Calculated properties

## Y2(CO3)3 (yttrium(III) carbonate) [I213], Cl substituting for O (Cl_O), 12b (0.48, 0, 0.25)
r²SCAN with HSE06 band edges results
remark: further charges may be stable
unpaired-spin count for q = +1: 0.00
unpaired-spin count for q = 0: 1
unpaired-spin count for q = -1: 0.00

## orthorhombic AIS, In vacancy (V_In)
r²SCAN with HSE06 band edges results
remark: further charges may be stable
unpaired-spin count for q = +3: 0.00
unpaired-spin count for q = +2: 1
unpaired-spin count for q = +1: 0.00
unpaired-spin count for q = 0: 1
unpaired-spin count for q = -1: 0.00
unpaired-spin count for q = -2: 1

## BaNiO2 [Cmcm], H at an interstitial site (H_i)
r²SCAN with HSE06 band edges results
remark: further charges may be stable
unpaired-spin count for q = +1: 0.00
unpaired-spin count for q = 0: 1
unpaired-spin count for q = -1: 2

## chalcopyrite MgSnP2, Al substituting for Mg (Al_Mg)
r²SCAN with HSE06 band edges results
unpaired-spin count for q = +1: 0.00
unpaired-spin count for q = 0: 1

## Bi2Mo3O12 [P21/c], Bi on Mo's site, site 4e at 0.04 0.61 0.42
r²SCAN with HSE06 band edges results
unpaired-spin count for q = +2: 1
unpaired-spin count for q = +1: 0.00
unpaired-spin count for q = 0: 1
unpaired-spin count for q = -1: 0.00

## Ba3Si2B6O16 [P-1], Be substituting for B (Be_B), crystallographic site 2i, (x, y, z) = (0.32, 0.76, 0.3)
r²SCAN with HSE06 band edges results
unpaired-spin count for q = 0: 1
unpaired-spin count for q = -1: 0.00

## MgSeO4 (magnesium selenate) [Pnma], Al substituting for Mg (Al_Mg)
r²SCAN with HSE06 band edges results
unpaired-spin count for q = +1: 0.00
unpaired-spin count for q = 0: 1
unpaired-spin count for q = -1: 0.00
unpaired-spin count for q = -2: 1
unpaired-spin count for q = -3: 0.00

## Cd3ZnSe4 [P-43m], interstitial Se
r²SCAN+rVV10 with HSE06 band edges results
unpaired-spin count for q = +1: 1
unpaired-spin count for q = 0: 0.00

## 2H-tungsten disulphide [P63/mmc], Fe substituting for W (Fe_W)
r²SCAN+rVV10 with HSE06 band edges results
unpaired-spin count for q = +1: 1
unpaired-spin count for q = 0: 2
unpaired-spin count for q = -1: 3
unpaired-spin count for q = -2: 4
unpaired-spin count for q = -3: 5

## Bi2Si3O9 [P63/m], Si vacancy
r²SCAN with HSE06 band edges results
unpaired-spin count for q = +3: 1
unpaired-spin count for q = +2: 0.00
unpaired-spin count for q = 0: 0.00
unpaired-spin count for q = -1: 1
unpaired-spin count for q = -2: 0.00
unpaired-spin count for q = -4: 0.00

## Zn4BeS5 [I-4m2], S on the Zn site (S_Zn), Wyckoff position 4e at (0, 0, 0.41)
r²SCAN with HSE06 band edges results
unpaired-spin count for q = +2: 0.00
unpaired-spin count for q = +1: 1
unpaired-spin count for q = 0: 0.00
unpaired-spin count for q = -1: 1
unpaired-spin count for q = -2: 0.00

## delafossite YCuO2 [R-3m], interstitial Cu
r²SCAN with HSE06 band edges results
unpaired-spin count for q = +1: 0.00
unpaired-spin count for q = 0: 1
unpaired-spin count for q = -1: 0.00